With r2SCAN+rVV10, we obtain for α-BiBr [C2/m] (at 300 K) a phonon thermal conductivity of 0.78 W m-1 K-1, a lattice thermal conductivity without isotope scattering of 0.78 W m-1 K-1, a lattice thermal conductivity at a grain size of 100 nm of 0.68 W m-1 K-1, a lattice contribution to the thermal diffusivity of 0.66 mm²/s, a CV per unit volume of 1.18 MJ/(m³ K) and a Cv-weighted anharmonic phonon linewidth as % of frequency of 3.1.